First-principles data

## SrPbTi₂O₆ (space group Amm2), neutral V_O (site 2 of 4), 30-atom cell, from the pure elements
PBEsol results
formation energy: 4.8 eV

## beta-Cu2HgI4 (space group I-42m), (101) surface, 16.2 Å film
r2SCAN results
EA: 4.2 eV

## SrCdF₄ (space group R3̄m)
LDA results
volume: 14 Å^3/atom

## Li2ClBr (space group P4/mmm), neutral Cl-on-Br antisite, 32-atom cell
PBE results
average outward displacement of the defect's nearest neighbors: -0.075 Å
max. displacement of host atoms: 0.077 Å

## 2H-AuAlO₂, (101̄0) surface plane, 12.7 Å film
HSE06@PBE results
EA: 4.2 eV

## ordered HgSe₀.₅Te₀.₅ (space group P3m1), (112̄0) surface plane, 4.6 Å film
PET-MAD-S 1.6 (machine-learned potential) results
E_surf: 0.1 J/m²

## chalcopyrite-type zinc tin phosphide, (110) surface plane, 6.0 Å film
vdW-DF-cx results
EA: 4.9 eV
experimental value: ZnSnP2 (chalcopyrite, I-42d): electron affinity = 4.25 eV

## ordered Sn₀.₇₅Ge₀.₂₅O₂ (space group Pmmm), neutral V_Sn (site 3 of 3), 24-atom cell
PBEsol results
M_tot per cell: 3.963 μB
maximum site-projected spin moment: 0.469 μB

## Ge3Si3N8 (space group P-6), C substituting for N (next to 3 Si), 1 in 16
HSE06@PBE results
remark: doubtful
theoretical largest gap near EF: 1.894 eV

## Hf3ZrSe7Te (space group Cm), sheet, 2 layers
PBE+D3(BJ) results
energy of cleavage: 0.5 J/m²

## Zn3CdP8 (space group C222)
PBEsol results
hole effective mass mh* harmonically averaged over directions: 0.242 mₑ
excess enthalpy over a mechanical mixture of I4122 CdP₂ and I4122 ZnP₂: 4.291 meV atom⁻¹

## Sc₂MnGeTe₅ (space group P3m1), neutral V_Mn, 36-atom cell, from the pure elements
rev-vdW-DF2 results
formation energy: -0.2 eV

## YAgMg (space group P31m)
r2SCAN+D3(BJ)-ATM results
D(E) averaged from about 0.4 eV below to about 0.4 eV above EF: 0.809 states/eV per atom

## InAl4Sb5 (space group R3m)
PBE results
transverse wave speed cT in a polycrystalline solid: 2.476 km s⁻¹
ΘD (elastic): 259.6 K

## Zn2PI (space group P3m1), (11-20) surface, 4.0 Å film
PET-OMAD-S (machine-learned potential) results
E_surf: 0.3 J/m²

## ordered Hf₀.₅Zr₀.₅O₂ (space group Pmmn), (010) surface plane, 8.9 Å film
r2SCAN results
remark: doubtful: it includes the strain energy of another functional's geometry
E_surf: 1.7 J/m²

## ordered Mg₀.₇₅Cd₀.₂₅ (space group Pm3̄m), (111) surface plane, 7.6 Å film
PBEsol results
E_surf: 0.6 J/m²

## CaIn₂Si₂ (space group P2), As_Si (5-fold site), 1 in 12
SevenNet-l3i5 (machine-learned potential) results
energy of substitution: -1.2 eV

## MnP-type nickel monosilicide, (001) surface plane, 13.8 Å film
PBEsol results
E_surf: 2.1 J/m²

## Li₄PCl (space group R3̄m), (112̄0) surface plane, 6.3 Å film
MACE-MPA-0+D3(BJ) (machine-learned potential) results
E_surf: 0.6 J/m²

## CdGePAs (space group R3m), (112̄0) surface plane, 6.2 Å film
LDA results
D(E) averaged from about 0.2 eV below to about 0.2 eV above EF: 0.326 states/eV per atom

## Ti₂VCN₂ (space group P3̄m1)
PBE results
remark: doubtful
theoretical energy band gap: 0.0 eV

## Mg₄Cd₂SSe₂Te₃ (space group Cm)
PBE results
excess enthalpy over a mechanical mixture of Cm Cd₆SSe₂Te₃ and Cm Mg₆SSe₂Te₃: 11.04 meV atom⁻¹

## ordered Mg₀.₅Zn₀.₅Cl₂ (space group C2/m)
PET-MAD-S 1.6+D3(BJ) (machine-learned potential) results
remark: without LO-TO splitting
highest Γ-point phonon frequency: 329 cm⁻¹